DFT results

crystal	space group	case	theory	remark	result
Li2InFeO4	I-4m2, #119	-	SevenNet-0 (machine-learned potential)	-	shear modulus (Hill average) 54.66 GPa; Young's modulus (Hill average) 138.8 GPa; elastic constant C11 198.5 GPa; elastic constant C12 112.6 GPa; elastic constant C13 67.76 GPa; elastic constant C33 99.05 GPa
SnSi7C8	R3m	+2.4% shear strain between [0001] and [1-100]	PBEsol	-	mean distance to the nearest neighbour 1.893 Å; shortest distance from C to its first shell of neighbours 1.841 Å; longest distance from C to its first shell of neighbours 2.048 Å
PdSeS	P21/c	-	LDA	doubtful: it includes the strain energy of another functional's geometry	formation energy -0.3 eV/atom
TiTaC2	P4/mmm, #123	-	PBEsol	-	density 10.04 g/cm³; mean distance to the nearest neighbour 2.182 Å; lattice constant a 3.097 Å; lattice constant c 4.363 Å; mean distance from the Ti site to its 6 nearest neighbours 2.187 Å
tetragonal BaTiO3	-	+2% isotropic strain within the (110) plane	rigid-ion Morse (force field)	doubtful	lowest optical phonon at the zone centre (negative if imaginary) 174.1 cm⁻¹
ordered NiGe0.25Si0.75	Pm, #6	-2.4% isotropic strain within the (001) plane	PET-OMat-S (machine-learned potential)	-	volume 12 Å³/atom
HfAgGa2	P4/mmm, #123	-3% isotropic strain within the (001) plane	SevenNet-0 (machine-learned potential)	-	volume 17 Å³/atom
W2SSe3	-	sheet, +2% uniaxial strain in its plane, at right angles to a shortest lattice vector	PBEsol	doubtful	electron affinity 3.6 eV